Simulation summary

Formula, Symmetry, Case, Theory, Remark, Result
MoS₂, -, "freestanding sheet, biaxially strained in plane by +1.2%", MACE-MPA-0 (machine-learned potential), -, total energy per atom referenced to zero strain 5.091 meV per atom; average in-plane stress (tensile positive) 2.208 N/m
MoSSe, P3̄m1, (0001)-plane biaxial strain: -4.5%, rev-vdW-DF2, -, total energy per atom referenced to zero strain 64.31 meV per atom; ⟨σ∥⟩ (tension positive) -12.55 GPa
ordered GaP₀.₅As₀.₅, Pmn2₁, +0.8% uniaxial deformation along [010], GFN1-xTB (tight binding), -, total energy per atom referenced to zero strain 0.385 meV per atom; σ_uniaxial (tensile > 0) 0.687 GPa
Ga-I, -, "uniaxial ε_[010] = +2.4%, ε⊥ = 0", MACE-MPA-0 (machine-learned potential), -, total energy per atom referenced to zero strain 2.797 meV per atom; σ_uniaxial (tensile > 0) 1.804 GPa
Ni₂PtPdCo₂, P3m1, +0.8% uniaxial deformation along [0001], EAM (force field), -, total energy per atom referenced to zero strain 0.507 meV per atom; σ_uniaxial (tensile > 0) 1.641 GPa
zinc-blende ZnSe, F-43m, "+3% biaxial strain in the (001) plane, other dimensions held", MACE-MPA-0 (machine-learned potential), -, total energy per atom referenced to zero strain 15.33 meV per atom; ⟨σ∥⟩ (tension positive) 3.205 GPa
GaAl₅N₆, P31m, -1.5% uniaxial deformation along [0001], PET-OMat-S (machine-learned potential), -, total energy per atom referenced to zero strain 2.635 meV per atom; σ_uniaxial (tensile > 0) -5.040 GPa
Zn₂Hg₂SeTe₃, Pm, (001)-plane biaxial strain: +2%, PET-OMAD-S (machine-learned potential), -, total energy per atom referenced to zero strain 5.916 meV per atom; ⟨σ∥⟩ (tension positive) 1.567 GPa
beta-Si3N4, P63/m, -1.6% biaxial strain in the (0001) plane, RPBE, doubtful: it includes the strain energy of another functional's geometry, total energy per atom referenced to zero strain 20.08 meV per atom
Ru, -, "ε_biax = -2.4% in the (101̄0) plane, all other strains zero", PET-OMat-S (machine-learned potential), -, total energy per atom referenced to zero strain 38.53 meV per atom; ⟨σ∥⟩ (tension positive) -20.24 GPa
LaNiIn2, Cmmm, +2.25% shear strain between [001] and [100], PET-OMat-S (machine-learned potential), -, total energy per atom referenced to zero strain 1.021 meV per atom; σ_shear 0.590 GPa
WS₂, P2₁/c, -1% uniaxial deformation along [001], PET-OMAD-S (machine-learned potential), -, total energy per atom referenced to zero strain 0.615 meV per atom; σ_uniaxial (tensile > 0) -0.904 GPa
orthorhombic CuSrO₂, -, "ε_biax = -1.5% in the (001) plane, all other strains zero", PET-OMAD-S (machine-learned potential), -, total energy per atom referenced to zero strain 4.723 meV per atom; ⟨σ∥⟩ (tension positive) -3.779 GPa
Cu₃AgAs₄S₄, Pm, (001)-plane biaxial strain: -3%, PET-OMat-S (machine-learned potential), -, total energy per atom referenced to zero strain 12.11 meV per atom; ⟨σ∥⟩ (tension positive) -3.182 GPa
ordered Sn₀.₂₅Ge₀.₇₅, P6̄m2, "ε_biax = +2% in the (0001) plane, all other strains zero", GFN1-xTB (tight binding), -, total energy per atom referenced to zero strain 9.254 meV per atom; ⟨σ∥⟩ (tension positive) 2.619 GPa
NiCoFe, I4mm, (100)-plane biaxial strain: -2%, SevenNet-0 (machine-learned potential), -, total energy per atom referenced to zero strain 4.253 meV per atom; ⟨σ∥⟩ (tension positive) -3.409 GPa